Calculated properties

Co(CO)4 on the Al/Co-terminated CoAl(110) surface at an initial Co adatom coverage of 17.6 nm⁻², supercell area of 0.91 nm² by rev-vdW-DF2 (remark: an adsorbed state may be short-lived; it may split as it lands) -> shortest Co_ads–Co_surf distance 2.38 Å, shortest interfacial C–Co bond, adsorbate C to surface Co 1.86 Å, shortest interfacial O–Co bond, adsorbate O to surface Co 2.07 Å, maximum Co–C bond distance in the adsorbate 1.93 Å, maximum C–O bond distance in the adsorbate 1.24 Å